Calculated properties

amorphous InGaZnO4 of low density (5.24 g/cm³), O atom (bonded to 2 Ga and 1 Zn; 3.57 Å from the defect) at interstitial H (charge +1; as a hydroxyl; nearest metals Zn at 2.4 Å, Zn at 2.4 Å, In at 2.7 Å, In at 2.7 Å and In at 2.7 Å) / LAK on r2SCAN geometries (remark: such values missed their lab check; a learned potential made the glass) / oxygen-17 quadrupolar coupling C_Q: 4.26 MHz
amorphous In-Ga-Zn oxide (In:Ga:Zn = 3:1:2), O atom (bonded to 4 In; 3.11 Å from the defect) at an O vacancy holding one H (charge +1; as H on metal; the missing O was bonded to 3 In and 1 Zn; nearest metals Zn at 2.0 Å, In at 2.2 Å, In at 2.5 Å, In at 2.5 Å and In at 3.6 Å) / LAK on r2SCAN geometries (remark: such values missed their lab check; a learned potential made the glass) / oxygen-17 quadrupolar coupling C_Q: 2.05 MHz
indium gallium oxide (amorphous, 2 In per 1 Ga), O atom (bonded to 3 In and 1 Ga; 3.37 Å from the defect) at an O vacancy (charge 0; the missing O was bonded to 3 In and 1 Ga; nearest metals In at 1.7 Å, In at 2.0 Å, Ga at 2.2 Å, In at 2.7 Å and Ga at 3.3 Å) / LAK on r2SCAN geometries (remark: such values missed their lab check; a learned potential made the glass; includes a lasting rearrangement of the glass) / oxygen-17 quadrupolar coupling C_Q: 2.06 MHz
amorphous In-Ga-Zn oxide (In:Ga:Zn = 4:2:3), O atom (bonded to 1 In and 2 Ga; 2.71 Å from the defect) at an O vacancy holding one H (charge -1; as H on metal; the missing O was bonded to 1 In, 1 Ga and 1 Zn; nearest metals Zn at 1.8 Å, In at 1.8 Å, In at 2.8 Å, In at 2.9 Å and Ga at 3.1 Å) / HSE06 on r2SCAN geometries (remark: such values missed their lab check; a learned potential made the glass; metals trap two of the electrons, and in HSE06 such forms are almost never as stable as charge +1) / oxygen-17 quadrupolar coupling C_Q: -4.31 MHz